DFT results

* gas-phase dissociative electron attachment e⁻ + PCl2(SMe) → PCl2 + SMe⁻: ωB97M-V//ωB97X-D3(BJ) (remark: not checked against measurements) reaction threshold energy from thermochemistry at 0 K 0.88 eV
* reaction Ru(CH2CHCHCH2)(PhEt)(g) + 8 H2(g) → Ru(s) + 4 C2H4(g) + 4 CH4(g), PhEt: ethylbenzene: RPBE//rev-vdW-DF2 (remark: this method missed its lab check, putting depositions too far uphill) ΔEel for the reaction -4.92 eV, ΔG at 200 °C with each gas at 1 bar -4.21 eV, ΔG at 300 °C with each gas at 1 bar -4.28 eV, ΔG at 400 °C with each gas at 1 bar -4.32 eV
* CHNC adsorbed on Sc/Si-terminated ScSi(010) (axes c < a < b): optB88-vdW//rev-vdW-DF2 (remark: the same calculation in rev-vdW-DF2 missed its lab check; the program warned about an electronic state) ΔEf (vs. CH₄(g), NH₃(g), H₂(g)) 3.42 eV
* Pd₂Si (palladium silicide) in P6̄2m, vacancy-mediated Pd self-diffusion jump, Pd(3f) → Pd(3g), d = 2.85 Å, Δr = (0.26, 0.39, 0.5) in fractional coordinates: PBEsol + a wind-force scattering model (remark: the same calculation in r2SCAN missed its lab check; the crystal distorts easily, so it may depend on the cell; may depend on the cell's size; another atom leaves its site on the way; its sign is often wrong in transition metals) electron-wind coefficient K = Z*_wind ρ for current along the jump (negative for a push along the electron flow) -79 μΩ cm
* oxygen vacancy (V_O) close to the interface between amorphous Al₂O₃ and amorphous InGa₃Zn₂O₈, mixed Ga/Zn coordination (2 Ga, 2 Zn), 5.0 Å inside a-InGa₃Zn₂O₈ from interface 1, EF at the top of the a-InGa₃Zn₂O₈ valence band, μ set by molecular O₂: DFT-HSE06 (remark: one site in one model; includes a wider rearrangement of the stack; not checked against measurements) defect formation energy in charge state +1 1.22 eV, defect formation energy in charge state 0 3.28 eV
* isolated slab with 8 metal-atom layers built from bulk ferroelectric Pca21 ZrO₂ in the (110) orientation, polar axis along c, under -3% biaxial strain, clean surfaces: r2SCAN on r2SCAN+rVV10 geometries (remark: not checked against measurements; it may have no barrier to the lower form; only metastable) specific surface energy (mean of both faces, relative to the equally strained crystal) 1.8 J m-2, energy relative to the unstrained bulk monoclinic (P21/c) phase 636.3 meV per cation, magnitude of the vacuum potential step across the slab 0.87 eV
* ordered Hf₀.₅Zr₀.₅O₂ in P2₁, O-site S, ordered alloy, substitution at a 2a site surrounded by 2 zirconium, 1 hafnium and 1 oxygen atoms, on average 2.21 Å away: r2SCAN with HSE06 band edges (remark: an unsure finite-size correction; the host's gap may be too narrow) (+2/+4) CTL above the VBM 1.33 eV, (+2/+4) CTL below the CBM 4.38 eV
* O adatom on Rh(111), O coverage 1.8 atoms/nm², lowest-energy site: rev-vdW-DF2 smallest of the three oxygen vibration frequencies in the rigid-lattice approximation 348 cm^-1, middle of the three vibrational frequencies of O (host atoms fixed) 357 cm^-1, vibrational wavenumber of O in the frozen host (highest of its three modes) 474 cm^-1
* gas-phase reaction In(nacnac)3 → In(nacnac)2 + nacnac, nacnac: N,N'-dimethyl-2,4-pentanediiminato: r2SCAN-D4//PBE0-D3(BJ) (remark: not checked against measurements) BDE at 298 K 322.4 kJ/mol
* amorphous Ga-Zn mixed oxide with a molar Ga-to-Zn ratio of 1:5, Zn atom (bonded to 3 O; 3.78 Å from the defect) at interstitial H (charge +1; as a hydroxyl; nearest metals Zn at 2.4 Å, Zn at 2.6 Å, Zn at 2.6 Å, Zn at 3.0 Å and Ga at 3.0 Å): LAK on r2SCAN geometries (remark: such values missed their lab check; a learned potential made the glass) ⁶⁷Zn NQCC (C_Q) 47.3 MHz
* gaseous GaH2(NEt2), name: (diethylamido)dihydridogallium: binary-encounter-Bethe (BEB) theory on Hartree-Fock orbitals with an ωB97M-V threshold (remark: not checked against measurements) total ionization cross section at an incident electron energy of 70 eV 16.6 Å², total ionization cross section at an incident electron energy of 100 eV 16.2 Å², total ionization cross section at an incident electron energy of 200 eV 13.0 Å², total ionization cross section at an incident electron energy of 500 eV 7.82 Å², total ionization cross section at an incident electron energy of 1000 eV 4.83 Å²
* O3≡Si• dangling bond near the SiO₂/Si₀.₇₅Ge₀.₂₅(001) interface, with the Si₀.₇₅Ge₀.₂₅ pseudomorphically strained to Si, 3.6 Å into the amorphous SiO2 from interface 2, total charge +1, reaction: Si-H + H on an anion → bare Si + H2: DFT-r2SCAN (remark: one path at one site in one model; the same calculation in HSE06 missed its lab check) Ea (forward) 0.65 eV, reverse energy barrier 0.31 eV, energy difference between final and initial states, E_f − Ei 0.34 eV
* a-InGaZnO₄ (cooling rate 270 K/ps), In atom (bonded to 6 O; to 5 O without the defect; 3.20 Å from the defect) at an O vacancy holding two H (charge +2; as one H on metal and a hydroxyl; the missing O was bonded to 3 Zn; nearest metals Zn at 1.8 Å, Zn at 2.2 Å, Zn at 2.5 Å, Zn at 3.2 Å and In at 3.7 Å): LAK on r2SCAN geometries (remark: such values missed their lab check, which had only other elements; a learned potential made the glass) indium-115 quadrupolar coupling C_Q -187 MHz
* the gas-phase reaction GeMe3(NHMe) → GeHMe3 + HN=CH2: r2SCAN-D4//PBE0-D3(BJ) (remark: not checked against measurements) ΔH(298 K) of reaction 120.5 kJ/mol
* gas-phase dissociation GeMe2(tBu)⁺ → GeMe(tBu) + CH3⁺: ωB97M-V//ωB97X-D3(BJ) (remark: not checked against measurements) dissociation energy D_0 5.74 eV
* gaseous SiCl2I2, name: dichlorodiiodosilane: ωB97M-V//ωB97X-D3(BJ) vertical ionisation energy (VIE) 9.74 eV, adiabatic ionization potential 9.45 eV
* WOI/t-WSi₂(112) (Si-terminated): rev-vdW-DF2 ΔE_ZPE upon adsorption 0.04 eV, net adsorbate charge (Bader partitioning of the electron density) -0.88 e, work function change upon adsorption at one adsorbate per 1.24 nm² 0.24 eV, largest harmonic frequency of the adsorbed species 582 cm^-1
* polar orthorhombic (Pca21) HfO₂, +1% biaxial strain in the (101) plane of the film: DFT (LDA) (remark: not checked against measurements) average clamped static dielectric constant 21.9, static dielectric constant normal to the film at fixed strain 20.0, mean electronic dielectric constant 5.16, long-axis (a) static dielectric constant, strain-clamped 19.4, κ along b (static, fixed strain) 24.9, clamped static relative permittivity along the polar axis c 21.5
* TiN(111), with a full layer of O in the places of the next N, and H on one O in three, carrying the product of Mo(CO)6 → Mo(CO)5* + CO, reaction Mo(CO)5* + H2 → Mo(CO)4(H2)* + CO, 0.93 nm² supercell: r2SCAN+rVV10 (remark: the precursor's own reaction is doubtful) interatomic distance across the newly formed Mo–H bond in the relaxed product 2.08 Å
* cobalt interstitial in methylated silica glass (SiCOH) with two methyls per three silicon atoms, q = +1, mean over supercells: r2SCAN+rVV10 on r2SCAN geometries (remark: not checked against measurements; the glass is a bond-switching model) migration barrier over 10 Å from the lowest-energy site 0.83 eV
* amorphous In-Ga-Zn oxide (In:Ga:Zn = 10:1:1), O atom (bonded to 3 In; 3.25 Å from the defect) at an O vacancy (charge 0; the missing O was bonded to 2 In and 1 Ga; nearest metals Ga at 1.8 Å, In at 2.1 Å, In at 2.6 Å, In at 3.1 Å and In at 3.2 Å): DFT-r2SCAN (remark: such values missed their lab check; a learned potential made the glass; it may ionize in a larger cell) NQCC C_Q for ¹⁷O 3.65 MHz, quadrupolar asymmetry 0.73
* Y on the Zr sublattice paired with a missing O atom at the 180° ferroelectric domain wall on (010) in polar orthorhombic (Pca2₁) ZrO₂, defect complex of charge +1 at (0, 0, 0) and (0.25, -0.25, -0.25) in the paraelectric parent cell, 3-coordinated O site, one per 54 Å² of wall, tetragonal pattern unreversed, polar layers unshifted, oxygen staying within its cation tetrahedron as the wall advances: r2SCAN on r2SCAN+rVV10 geometries (remark: not checked against measurements) clean-wall barrier for an equal wall area 0.056 eV
* amorphous SiO2 with 4.1 OH per nm², reaction O-[C5H15N2Si]* + Hf(NMe2)4 → O-Hf(NMe2)3* + [C5H15N2Si]NMe2 (Hf(NMe2)4 = tetrakis(dimethylamido)hafnium) at a full inhibitor layer of tris(dimethylamino)(methyl)silane (bound by SiMe(NMe2)3 + H* → SiC5H15N2* + C2H7N; 1.4 per nm²), 1.45 nm² cell: HSE06-D3(BJ)//r2SCAN+rVV10 (remark: not checked against measurements; one patch of a glass that a learned potential made; the separated products may be too high; the slab has a lower form) reaction energy from the separated reactants to the separated products -0.24 eV
* tetragonal polymorph of ZrO₂ (P42/nmc) with titanium replacing 12.5% of the host cations, zero external stress, random alloy modelled by one Zr₂₈Ti₄O₆₄ SQS: HSE06 on r2SCAN+rVV10 geometries (remark: the same calculation in r2SCAN+rVV10 missed its lab check) total energy difference with respect to the polar Pca2_1 polymorph 3.4 meV per formula unit
* hexagonal lanthanum oxide in P3̄m1, H–O defect pair (Hᵢ–Oᵢ), lowest-energy configuration for each charge state: DD-r2SCAN (remark: not checked against measurements) (-1/+1) CTL above the VBM 2.25 eV, pressure derivative of the (+1/-1) level position above the valence-band maximum 15 meV/GPa, pressure coefficient of the (+1/-1) transition level relative to the conduction band, as depth below the CBM -12 meV/GPa
* gas-phase dissociative ionization e⁻ + SiH3(OMe) → SiH2(OMe) + H⁺ + 2 e⁻: r2SCAN-D4//ωB97X-D3(BJ) (remark: not checked against measurements) reaction threshold energy from thermochemistry at 0 K 17.33 eV
* a-SiOC (9 at.% C, H-free, Si₄₂C₁₀O₆₄ supercell), one Kr atom, saddle point at the diffusion bottleneck in one simulation cell, ring of 6 Si + 1 C + 5 O, center 1.8 Å from the nearest unperturbed host atom, closest contact d(Kr–O) = 2.51 Å: r2SCAN+rVV10 (remark: the glass is a bond-switching model) net charge on the Kr atom by Bader partitioning 0.02 e, greatest distance moved by any atom of the glass 0.80 Å, host strain energy 1.76 eV
* amorphous In-Zn oxide (In:Zn = 1:3), Zn atom (bonded to 4 O; 2.51 Å from the defect) at interstitial H (charge +1; as a hydroxyl; nearest metals Zn at 2.4 Å, Zn at 2.5 Å, Zn at 2.5 Å, Zn at 2.5 Å and In at 2.6 Å): HSE06 on r2SCAN geometries (remark: such values missed their lab check; a learned potential made the glass; the sign means little, as η is near 1) ⁶⁷Zn NQCC (C_Q) 22.0 MHz
* amorphous SiBCN with 8% H (modelled as Si28B24N54C8H10), one Ar atom, at one cell's lowest site, centred 2.57 Å from the nearest atom of the undisturbed glass, closest contact Ar to H 2.59 Å: r2SCAN on r2SCAN+rVV10 geometries (remark: not checked against measurements; the glass is a bond-switching model) energy of solution from the gas phase (negative if energetically favourable) 0.13 eV
* heavily Ga-doped Si₃Ge (P-4m2) with 2.08% substitution on the Si sublattice (7.5×10²⁰ cm⁻³), ordered alloy, periodic array of neutral dopants, site beside 2 Si and 2 Ge, at the undoped r2SCAN lattice, site symmetry mm2, no spin-orbit coupling: HSE06 on r2SCAN geometries (remark: this method missed its lab check; another form is close in energy, and other methods may prefer it) calculated band gap change of the undoped host at the same hole concentration in a jellium background -0.022 eV, hole effective mass from the plasma frequency (undoped host in jellium, same p) 0.343 mₑ, bare plasma energy of the undoped host with the same number of holes in jellium 1.74 eV
* clean W(110) surface, N atom (in C6H18N3Ti; bonded to 2 C and Ti, and to W of the surface; one of 2 alike) of the adsorbed product of the step Ti(NMe2)4 → Ti(NMe2)3* + NMe2*, 0.88 nm⁻² coverage: r2SCAN ΔSCF on r2SCAN+rVV10 geometries (remark: its lab check passed, but had no case like this; the product may have lower forms) N 1s XPS peak position on a Fermi-referenced binding-energy scale calibrated with one measured line 398.42 eV
* amorphous TiO2 with 4.1 OH per nm², reaction O-H* + Ru(C6H6)(chd) → O-Ru(C6H6)(chd·H)* (Ru(C6H6)(chd) = (benzene)(1,3-cyclohexadiene)ruthenium), 1.46 nm² cell, gas at 10 Pa: transition-state theory on HSE06-D3(BJ)//r2SCAN+rVV10 (remark: r2SCAN+rVV10 missed its lab check on sticking probabilities; a lower path may exist; one patch of a glass that a learned potential made) activation energy for reaction out of the adsorbed state from the Arrhenius equation at 250 °C 0.42 eV, decadic logarithm of the rate coefficient in s⁻¹ for reaction out of the adsorbed state at 250 °C 7.8, log10(k_−1/s⁻¹) for the reverse step at 250 °C 7.5, log10(forward TOF / s⁻¹) at 250 °C, without the back reaction 4.1